formula	symmetry	theory	result
BiNp	Fm-3m, #225	r²SCAN	mass density 10.82 g/cc; energy relative to competing phases -64 meV/atom; cohesive energy E_c 4.02 eV/atom; density of states at the Fermi level 0.15 per eV per atom
Al2BAs2O8(AsO4)	C2	r²SCAN	mass density 3.59 g/cc; energy relative to competing phases 20 meV/atom; cohesive energy E_c 5.15 eV/atom
Zn3PbNa2Cl12	P-31m, #162	rev-vdW-DF2	mass density 3.44 g/cc
ordered ThNI0.5Cl0.5	P4mm, #99	r²SCAN+rVV10	mass density 8.08 g/cc; energy relative to competing phases 25 meV/atom; cohesive energy E_c 6.44 eV/atom